Computed values

monoclinic HfO2 (space group P21/c), oxygen-site sulfur, on O bonded to 3 Hf at 2.08 Å on average, magnetization 0 μB per cell at charge +4 and 1 μB per cell at charge +3, not the lowest-energy form at charge +3; HSE06 (remark: it has rearranged away from the named sites; the same atoms are lower as another defect; one charge is never the lowest (negative U); such energies were too low in their lab check); vertical emission energy for recombination of a conduction band electron with the defect in charge state +4: 1.79 eV